{"compound": "alpha-quartz SiO2", "space_group": "No. 152", "method": "PBE", "energy relative to the P6222 structure [meV/atom]": -8.62}
{"compound": "α-quartz GeO2", "space_group": "P3121", "method": "PBE", "energy relative to the P6222 structure [meV/atom]": -73.52}